compound	symmetry	case	theory	remark	me* [m_e]
yttrium niobate (YNbO₄)	P2₁	-	DFT (PBE)	-	2.05
Bi₂ScAlO₆	R3	superlattice, 1/1 stacking	DFT (PBE)	-	0.57
Sc₂In₂AlGaN₆	Pmm2	superlattice, 1/1 stacking	WC	-	0.17
GaAlP2	P-4m2	-	DFT (PBE)	doubtful	0.43
NaBiTeSe	P3m1	superlattice, 1/1 stacking	DFT (PBEsol)	-	0.53
Mg2Zn2S2SeTe	Pm	1 + 1 superlattice	DFT (PBE)	-	0.18
Al₃P₂As	Cm	-	MS2	doubtful	0.33
In2AlGaO6	R3	-	DFT (PBE)	-	0.22
CeHfO₄	P4/nmm	superlattice, 2/2 stacking	DFT (PBEsol)	doubtful	4.22
HgZnS₂	R3m	-	DFT (PBE)	-	0.06
Sr₂BiTaO₆	Amm2	-	r2SCAN meta-GGA	doubtful	0.88
HfSiC₂	P6₃mc	-	DFT (PBEsol)	-	0.48